monoclinic hafnium oxide (P2₁/c, No. 14), C-La pair (C(O)–La(Hf)), charge +2, spin 1/2, on the O site with 3 Hf at a mean 2.08 Å, about C1 symmetry, nucleus: Hf with 7 O at 2.02 to 2.27 Å, 3.21 Å from the atom with the most spin | hybrid DFT (HSE06) (remark: the isotropic part lacks core polarization) | principal ¹⁷⁷Hf hyperfine value (smallest in size) 28.2 MHz | principal ¹⁷⁷Hf hyperfine value (middle in size) 28.7 MHz | principal ¹⁷⁷Hf hyperfine value (largest in size) 34.5 MHz